DFT results

niobium disulfide, 2D slab, 180°-twisted bilayer, S-on-Nb stacking | PBE+D3(BJ) | density of electronic states g(E) within roughly 0.2 eV on either side of the Fermi level: 0.586 states/eV per atom | bilayer E$_{bind}$ per unit area: 0.532 J m⁻²
zinc indium sulfide, 2D slab, bilayer, 180° twist, S above subsurface S | PBE+D3(BJ) (remark: doubtful) | density of electronic states g(E) within roughly 0.2 eV on either side of the Fermi level: 0.110 states/eV per atom
titanium disulfide, 2D slab, parallel-stacked bilayer with S directly above non-interfacial S | PBE+D3(BJ) (remark: doubtful) | density of electronic states g(E) within roughly 0.2 eV on either side of the Fermi level: 0.135 states/eV per atom
VTeSe, 2D slab, parallel bilayer, Se-on-Te stacking | PBE+D3(BJ) (remark: doubtful) | density of electronic states g(E) within roughly 0.2 eV on either side of the Fermi level: 0.330 states/eV per atom | degree of spin polarisation around E$_F$: -20.28 %
HfSeTe, sheet, two layers, parallel, Te over Se | LDA | density of electronic states g(E) within roughly 0.2 eV on either side of the Fermi level: 0.213 states/eV per atom
vanadium ditelluride, 2D slab, 180°-twisted bilayer, Te-on-V stacking | rev-vdW-DF2 (remark: doubtful) | density of electronic states g(E) within roughly 0.2 eV on either side of the Fermi level: 0.313 states/eV per atom | degree of spin polarisation around E$_F$: -18.86 %
TaS2, sheet, two layers, turned 180°, S over S | LDA | density of electronic states g(E) within roughly 0.2 eV on either side of the Fermi level: 0.739 states/eV per atom | bilayer E$_{bind}$ per unit area: 0.183 J m⁻²
vanadium disulfide, 2D slab, 2L, parallel orientation, S eclipsing S | LDA | density of electronic states g(E) within roughly 0.2 eV on either side of the Fermi level: 0.968 states/eV per atom | maximum site-projected spin moment: 0.000 μ_B
NbSSe, 2D slab, 180°-twisted bilayer, Se-on-S stacking | PBE | density of electronic states g(E) within roughly 0.2 eV on either side of the Fermi level: 0.900 states/eV per atom
cobalt ditelluride, 2D slab, parallel bilayer, Te-on-Co stacking | MS2 | density of electronic states g(E) within roughly 0.2 eV on either side of the Fermi level: 0.430 states/eV per atom
SnSTe, sheet, two layers, parallel, Te over Te | r²SCAN+rVV10 | density of electronic states g(E) within roughly 0.2 eV on either side of the Fermi level: 0.249 states/eV per atom | bilayer E$_{bind}$ per unit area: 0.285 J m⁻²
titanium diselenide, 2D slab, parallel-stacked bilayer with Se directly above non-interfacial Se | LDA | density of electronic states g(E) within roughly 0.2 eV on either side of the Fermi level: 0.293 states/eV per atom
GaIn$_2$Se$_4$, 2D slab, two monolayers stacked with a 180° twist, selenium above selenium | r²SCAN+D3(BJ) | density of electronic states g(E) within roughly 0.2 eV on either side of the Fermi level: 0.432 states/eV per atom
NbNBr, sheet, two layers, turned 180°, Br over Br | PBE+D3(BJ) | density of electronic states g(E) within roughly 0.2 eV on either side of the Fermi level: 1.260 states/eV per atom | bilayer E$_{bind}$ per unit area: 0.479 J m⁻²
PtClBr, 2D slab, 180°-twisted bilayer, Br-on-Pt stacking | PBE+D3(BJ) | density of electronic states g(E) within roughly 0.2 eV on either side of the Fermi level: 2.026 states/eV per atom | bilayer E$_{bind}$ per unit area: 0.341 J m⁻²
YInCl2, sheet, two layers, turned 180°, Cl over Cl | PBE+D3(BJ) | density of electronic states g(E) within roughly 0.2 eV on either side of the Fermi level: 0.982 states/eV per atom | bilayer E$_{bind}$ per unit area: 0.189 J m⁻²